Simulation summary

Q: What does HSE06+SOC give for free holes in monoclinic C3H11AlOSi (C2/c) (remark: The holes are so heavy that they may hop rather than move in bands, which the calculation assumes)?
A: The S (900 K, doping 1e+18 cm⁻³) is 779 μV K⁻¹, the S (900 K, doping 1e+19 cm⁻³) is 580 μV K⁻¹, the S (900 K, doping 1e+20 cm⁻³) is 381 μV K⁻¹ and the S (900 K, doping 1e+21 cm⁻³) is 178 μV K⁻¹.

Q: What does r2SCAN+SOC give for free holes in orthorhombic C4H6ClLiN2 (Pca2_1)?
A: The S (900 K, doping 1e+18 cm⁻³) is 753 μV K⁻¹, the S (900 K, doping 1e+19 cm⁻³) is 554 μV K⁻¹, the S (900 K, doping 1e+20 cm⁻³) is 355 μV K⁻¹ and the S (900 K, doping 1e+21 cm⁻³) is 145 μV K⁻¹.

Task: estimate the r2SCAN+SOC result for free holes in monoclinic PdGeS3 (C2/m) (remark: The undoped crystal's own electrons and holes change the coefficient by 10 μV/K or more up to 10¹⁸ per cm³ at 900 K, and the second set's often at heavier doping and lower temperature too. Those values hang on the gap, and on giving electrons and holes the same relaxation time. r2SCAN usually makes a gap too narrow. HSE06 gives these bands a gap of 2.22 eV).
Answer: S (900 K, doping 1e+18 cm⁻³) 721 μV K⁻¹, S (900 K, doping 1e+19 cm⁻³) 542 μV K⁻¹, S (900 K, doping 1e+20 cm⁻³) 346 μV K⁻¹ and S (900 K, doping 1e+21 cm⁻³) 169 μV K⁻¹

Task: estimate the r2SCAN+SOC result for free holes in monoclinic Rb2CO3 (P2_1/c) (remark: The holes are so heavy that they may hop rather than move in bands, which the calculation assumes).
Answer: S (900 K, doping 1e+18 cm⁻³) 828 μV K⁻¹, S (900 K, doping 1e+19 cm⁻³) 630 μV K⁻¹, S (900 K, doping 1e+20 cm⁻³) 431 μV K⁻¹ and S (900 K, doping 1e+21 cm⁻³) 229 μV K⁻¹

Task: estimate the r2SCAN+SOC result for free holes in NASICON-type PbTi4(PO4)6 (remark: The holes are so heavy that they may hop rather than move in bands, which the calculation assumes).
Answer: S (900 K, doping 1e+18 cm⁻³) 857 μV K⁻¹, S (900 K, doping 1e+19 cm⁻³) 659 μV K⁻¹, S (900 K, doping 1e+20 cm⁻³) 460 μV K⁻¹ and S (900 K, doping 1e+21 cm⁻³) 262 μV K⁻¹

Q: What does r2SCAN+SOC give for free holes in monoclinic Ba2Cu2O3 (C2/m) (remark: The holes are so heavy that they may hop rather than move in bands, which the calculation assumes)?
A: The S (900 K, doping 1e+18 cm⁻³) is 878 μV K⁻¹, the S (900 K, doping 1e+19 cm⁻³) is 680 μV K⁻¹, the S (900 K, doping 1e+20 cm⁻³) is 481 μV K⁻¹ and the S (900 K, doping 1e+21 cm⁻³) is 281 μV K⁻¹.

Task: estimate the r2SCAN+SOC result for n-type carriers in rhombohedral MgAl10O16 (R3m).
Answer: S (900 K, doping 1e+18 cm⁻³) -521 μV K⁻¹, S (900 K, doping 1e+19 cm⁻³) -325 μV K⁻¹ and S (900 K, doping 1e+20 cm⁻³) -145 μV K⁻¹

Task: estimate the HSE06+SOC result for n-type carriers in monoclinic Ga2Se2S (Cc).
Answer: S (900 K, doping 1e+18 cm⁻³) -453 μV K⁻¹, S (900 K, doping 1e+19 cm⁻³) -261 μV K⁻¹ and S (900 K, doping 1e+20 cm⁻³) -117 μV K⁻¹

Task: estimate the HSE06+SOC result for n-type carriers in monoclinic LiH2PO2 (C2/m).
Answer: S (900 K, doping 1e+18 cm⁻³) -724 μV K⁻¹, S (900 K, doping 1e+19 cm⁻³) -526 μV K⁻¹, S (900 K, doping 1e+20 cm⁻³) -331 μV K⁻¹ and S (900 K, doping 1e+21 cm⁻³) -152 μV K⁻¹

Task: estimate the r2SCAN+SOC result for free holes in monoclinic YScO2Te (P2_1/m).
Answer: S (900 K, doping 1e+18 cm⁻³) 645 μV K⁻¹, S (900 K, doping 1e+19 cm⁻³) 448 μV K⁻¹, S (900 K, doping 1e+20 cm⁻³) 252 μV K⁻¹ and S (900 K, doping 1e+21 cm⁻³) 74 μV K⁻¹

Q: What does r2SCAN+SOC give for free holes in orthorhombic Ga5As2PS3 (Pmm2)?
A: The S (900 K, doping 1e+18 cm⁻³) is 676 μV K⁻¹, the S (900 K, doping 1e+19 cm⁻³) is 478 μV K⁻¹, the S (900 K, doping 1e+20 cm⁻³) is 284 μV K⁻¹ and the S (900 K, doping 1e+21 cm⁻³) is 110 μV K⁻¹.

Q: What does HSE06+SOC give for free holes in chalcopyrite BeSiN2 (I-42d)?
A: The S (900 K, doping 1e+18 cm⁻³) is 834 μV K⁻¹, the S (900 K, doping 1e+19 cm⁻³) is 635 μV K⁻¹, the S (900 K, doping 1e+20 cm⁻³) is 437 μV K⁻¹ and the S (900 K, doping 1e+21 cm⁻³) is 243 μV K⁻¹.